crystal	symmetry	system	method	remark	surface energy [J/m2]
CdMgY	P-62m	(0001) surface plane	r²SCAN	-	1.10
CuScS2	P3m1	(10-12) surface	r²SCAN	-	0.55
PtNiSi2	Pmc21	(110) surface plane, no spin	r²SCAN	-	1.44
Cu2NdGe2	I4/mmm	(104) surface plane	r²SCAN	-	1.18
InCu2BSe4	I-4	(102) surface plane	r²SCAN	-	0.38
Ag2Tl2GeTe4	Fmm2	(120) surface plane	r²SCAN+rVV10	-	0.38
AlMnEr	Imma	(001) surface plane	r²SCAN	-	1.57
CaSnO3 (calcium tin oxide)	I4/mcm	(100) surface plane	r²SCAN	perhaps lowered by a distortion	1.32
L10 iron palladium	-	(101) surface plane	r²SCAN	-	1.79
GaBe2CuSe4	I-42m	(110) surface plane	r²SCAN+rVV10	-	0.63
YPt2B2C (yttrium platinum borocarbide)	I4/mmm	(213) surface plane	r²SCAN	-	1.55
Rb3NaRu2O8	P-3m1	(11-20) surface	r²SCAN	-	0.29
Ag3Mg4	I4/mmm	(107) surface plane	r²SCAN	-	0.90
MoTiB	Cmcm	(101) surface plane	r²SCAN	-	2.90
Al2MgSiN4	I-42m	(110) surface plane	r²SCAN+rVV10	-	2.57
Mo5Ge3	I4/mcm	(211) surface plane	r²SCAN	-	1.92
Ag2BaSiTe4	I222	(010) surface plane	r²SCAN+rVV10	-	0.34
Sc2MgO	P63/mmc	(10-13) surface	r²SCAN	-	1.08
S	R-3	(11-20) surface	r²SCAN+rVV10	-	0.18
Tl2Se2S	Cmc21	(001) surface	r²SCAN+rVV10	-	0.32
ordered GaAs0.75P0.25	P-43m	(331) surface plane	r²SCAN+rVV10	may be polar	1.11
K6Si10O23	Amm2	(011) surface plane	r²SCAN	-	0.74
Y4AsS3	I4/mmm	(001) surface plane	r²SCAN	-	0.68
Li3TiIn4	P4/mmm	(104) surface	r²SCAN	-	0.73
PtFe7N2	Fm-3m	(311) surface plane	r²SCAN	-	2.11
CuTiSiAs	P4/nmm	(111) surface plane	GGA-PBEsol	-	1.50
LuCs3I6	C2	(11-2) surface plane	r²SCAN+rVV10	perhaps lowered by a distortion	0.15
AgCu4Nd	F-43m	(111) surface plane	r²SCAN	-	1.36
ReYBa2O6	Fm-3m	(111) surface plane	r²SCAN	-	1.38
Al3Ta5B	P63/mcm	(0001) surface plane	r²SCAN	-	2.85
Ca2PtAg	P21/m	(100) surface	r²SCAN	-	0.56
Al2Mg3S6	R3	(01-12) surface plane	r²SCAN+rVV10	-	0.65